DFT results

We ran DFT (r2SCAN) on orthorhombic Ni-Zn compound NiZn6 [Cmcm] and found that its Ni 3d electron count per atom (filled states) is 9.1, its occupied Ni 3d band center relative to the Fermi level is -1.98 eV, its Zn 3d electron count per atom (filled states) is 10 and its occupied Zn 3d band center relative to the Fermi level is -7.65 eV.

When monoclinic Pt4Au2Si7 (platinum gold silicide) [C2/m] is calculated with DFT (r2SCAN), the Pt 5d electron count per atom (filled states) is 8.9, the occupied Pt 5d band center relative to the Fermi level is -5.27 eV, the Au 5d electron count per atom (filled states) is 9.6, the occupied Au 5d band center relative to the Fermi level is -5.08 eV, the Si 3p electron count per atom (filled states) is 2.7 and the occupied Si 3p band center relative to the Fermi level is -4.79 eV.

When C14H20O8 [C2] is calculated with r²SCAN+rVV10, the C 2p electron count per atom (filled states) is 2.6, the barycentre of the filled part of the C 2p band referenced to the valence band edge E_v is -5.04 eV, the H 1s electron count per atom (filled states) is 0.7, the barycentre of the filled part of the H 1s band referenced to the valence band edge E_v is -4.87 eV, the O 2p electron count per atom (filled states) is 4.4 and the barycentre of the filled part of the O 2p band referenced to the valence band edge E_v is -3.43 eV.

We ran DFT (r2SCAN) on rhombohedral Mg-Ag-In compound Mg3Ag2In3 [R32] and found that its Ag 4d electron count per atom (filled states) is 9.8, its occupied Ag 4d band center relative to the Fermi level is -5.43 eV, its In 5s electron count per atom (filled states) is 1.5, its occupied In 5s band center relative to the Fermi level is -5.66 eV, its In 5p electron count per atom (filled states) is 2.9 and its occupied In 5p band center relative to the Fermi level is -3.06 eV.

We ran r²SCAN+U+rVV10 on monoclinic K2Cu(C2O4)2·4H2O [P21/c] and found that its K 3p electron count per atom (filled states) is 6.0, its barycentre of the filled part of the K 3p band referenced to the valence band edge E_v is -10.87 eV, its Cu 3d electron count per atom (filled states) is 9.2, its barycentre of the filled part of the Cu 3d band referenced to the valence band edge E_v is -3.32 eV, its H 1s electron count per atom (filled states) is 0.4 and its barycentre of the filled part of the H 1s band referenced to the valence band edge E_v is -6.63 eV.

When Cu2PuS3 [P21/m] is calculated with r²SCAN+rVV10, the Cu 3d electron count per atom (filled states) is 9.7, the occupied Cu 3d band center relative to the Fermi level is -2.44 eV, the Pu 6d electron count per atom (filled states) is 2.5, the Pu 5f electron count per atom (filled states) is 5.2, the occupied Pu 5f band center relative to the Fermi level is -1.56 eV and the S 3p electron count per atom (filled states) is 4.6.

We ran r²SCAN+rVV10 on triclinic C13H14BrNO [P-1] and found that its C 2p electron count per atom (filled states) is 2.8, its barycentre of the filled part of the C 2p band referenced to the valence band edge E_v is -5.20 eV, its H 1s electron count per atom (filled states) is 0.7, its barycentre of the filled part of the H 1s band referenced to the valence band edge E_v is -5.83 eV, its O 2p electron count per atom (filled states) is 4.7 and its barycentre of the filled part of the O 2p band referenced to the valence band edge E_v is -3.10 eV.

When monoclinic Pb2MgIrO6 (lead magnesium iridium oxide) [P21/c] is calculated with DFT (r2SCAN), the O 2p electron count per atom (filled states) is 5.0 and the occupied O 2p band center relative to the Fermi level is -3.60 eV.

When Ca2Zn2As3 [C2/m] is calculated with DFT (r2SCAN), the Zn 3d electron count per atom (filled states) is 10, the barycentre of the filled part of the Zn 3d band referenced to the valence band edge E_v is -7.65 eV, the As 4s electron count per atom (filled states) is 1.8, the barycentre of the filled part of the As 4s band referenced to the valence band edge E_v is -11.10 eV, the As 4p electron count per atom (filled states) is 4.7 and the barycentre of the filled part of the As 4p band referenced to the valence band edge E_v is -2.87 eV.

We ran DFT (r2SCAN) on tetragonal Pd-Pt-In compound PdPtIn2 [P4/mmm] and found that its Pd 4d electron count per atom (filled states) is 9.4, its occupied Pd 4d band center relative to the Fermi level is -3.35 eV, its Pt 5d electron count per atom (filled states) is 9.1, its occupied Pt 5d band center relative to the Fermi level is -3.46 eV, its In 5s electron count per atom (filled states) is 1.0 and its occupied In 5s band center relative to the Fermi level is -7.04 eV.

When tetragonal La2PtAu3Ge4 (lanthanum platinum gold germanide) [P-4m2] is calculated with DFT (r2SCAN), the La 5d electron count per atom (filled states) is 2.1, the occupied La 5d band center relative to the Fermi level is -2.70 eV, the La 4f electron count per atom (filled states) is 0.2, the occupied La 4f band center relative to the Fermi level is -1.99 eV, the Pt 5d electron count per atom (filled states) is 9.0 and the occupied Pt 5d band center relative to the Fermi level is -3.34 eV.

When tetragonal As2Ba4S [I-42d] is calculated with r²SCAN+rVV10, the Ba 5p electron count per atom (filled states) is 6.0, the barycentre of the filled part of the Ba 5p band referenced to the valence band edge E_v is -13.14 eV, the As 4s electron count per atom (filled states) is 1.8, the barycentre of the filled part of the As 4s band referenced to the valence band edge E_v is -8.71 eV, the As 4p electron count per atom (filled states) is 5.0 and the barycentre of the filled part of the As 4p band referenced to the valence band edge E_v is -0.78 eV.

We ran DFT (r2SCAN) on tetragonal TiV2PtN (titanium vanadium platinum nitride) [P4/mmm] and found that its N 2p electron count per atom (filled states) is 4.2 and its occupied N 2p band center relative to the Fermi level is -5.82 eV.

When orthorhombic Sc6Ru5Si (scandium ruthenium silicide) [Cmmm] is calculated with DFT (r2SCAN), the Sc 3d electron count per atom (filled states) is 1.8, the occupied Sc 3d band center relative to the Fermi level is -2.06 eV, the Ru 4d electron count per atom (filled states) is 7.5, the occupied Ru 4d band center relative to the Fermi level is -1.94 eV, the Si 3p electron count per atom (filled states) is 3.1 and the occupied Si 3p band center relative to the Fermi level is -3.09 eV.

We ran DFT (r2SCAN) on tetragonal La-Sc-Zn compound LaScZn2 [P4/mmm] and found that its Zn 3d electron count per atom (filled states) is 9.9 and its occupied Zn 3d band center relative to the Fermi level is -7.17 eV.

When orthorhombic Ba2Zn3Ge5 (barium zinc germanide) [Ibam] is calculated with DFT (r2SCAN), the Ge 4p electron count per atom (filled states) is 3.4 and the occupied Ge 4p band center relative to the Fermi level is -3.04 eV.

When orthorhombic AuGa2Gd2Mg3Y [Amm2] is calculated with DFT (r2SCAN), the Gd 5d electron count per atom (filled states) is 2.3, the occupied Gd 5d band center relative to the Fermi level is -1.64 eV, the Gd 4f electron count per atom (filled states) is 7.0, the occupied Gd 4f band center relative to the Fermi level is -5.35 eV, the Y 4d electron count per atom (filled states) is 2.2 and the occupied Y 4d band center relative to the Fermi level is -1.61 eV.

When cubic Ba-Au-Bi compound BaAu4Bi [F-43m] is calculated with DFT (r2SCAN), the Bi 6p electron count per atom (filled states) is 3.8 and the occupied Bi 6p band center relative to the Fermi level is -2.32 eV.

We ran DFT (r2SCAN) on SrNi2Ge2 [P4/nmm] and found that its Ni 3d electron count per atom (filled states) is 8.9, its occupied Ni 3d band center relative to the Fermi level is -1.92 eV, its Ge 4s electron count per atom (filled states) is 1.6, its occupied Ge 4s band center relative to the Fermi level is -8.76 eV, its Ge 4p electron count per atom (filled states) is 3.2 and its occupied Ge 4p band center relative to the Fermi level is -3.04 eV.

We ran r²SCAN+U on RbCuInF6 [Imma] and found that its In 5p electron count per atom (filled states) is 0.5, its barycentre of the filled part of the In 5p band referenced to the valence band edge E_v is -3.98 eV, its F 2p electron count per atom (filled states) is 5.7 and its barycentre of the filled part of the F 2p band referenced to the valence band edge E_v is -2.98 eV.

When orthorhombic Cs2MgZnAs2 (cesium magnesium zinc arsenide) [Ibam] is calculated with r²SCAN+rVV10, the As 4p electron count per atom (filled states) is 4.8 and the barycentre of the filled part of the As 4p band referenced to the valence band edge E_v is -1.69 eV.

We ran r²SCAN+U+rVV10 on Rb2MgMnCl6 [R-3m] and found that its Rb 4p electron count per atom (filled states) is 6.0, its barycentre of the filled part of the Rb 4p band referenced to the valence band edge E_v is -9.48 eV, its Mn 3d electron count per atom (filled states) is 5.2, its barycentre of the filled part of the Mn 3d band referenced to the valence band edge E_v is -2.84 eV, its Cl 3p electron count per atom (filled states) is 5.7 and its barycentre of the filled part of the Cl 3p band referenced to the valence band edge E_v is -2.29 eV.

We ran DFT (r2SCAN) on monoclinic La-Mg-Ir compound La3Mg7Ir4 [C2/m] and found that its La 5d electron count per atom (filled states) is 2.5, its occupied La 5d band center relative to the Fermi level is -2.51 eV, its La 4f electron count per atom (filled states) is 0.2, its occupied La 4f band center relative to the Fermi level is -1.75 eV, its Ir 5d electron count per atom (filled states) is 8.5 and its occupied Ir 5d band center relative to the Fermi level is -2.32 eV.

We ran r²SCAN+U on monoclinic Cs2F4O2Pu [C2/m] and found that its O 2p electron count per atom (filled states) is 4.3, its barycentre of the filled part of the O 2p band referenced to the valence band edge E_v is -2.51 eV, its F 2p electron count per atom (filled states) is 5.6 and its barycentre of the filled part of the F 2p band referenced to the valence band edge E_v is -2.09 eV.